DFT results

Cr6ScSi6 [P6/mmm, hexagonal] / r²SCAN / mean Bader basin volume (Sc) 10.1 Å³ / mean Bader basin volume (Cr) 10.8 Å³ / mean Bader basin volume (Si) 15.3 Å³
CeLiF5 [I41/a, tetragonal] / r²SCAN shifted to the HSE06 gap / refractive index at long wavelengths 1.68 / electronic permittivity 2.82 / refractive index at 589 nm 1.72 / birefringence at long wavelengths 0.015 / birefringence at 589 nm 0.017 / Abbe number 21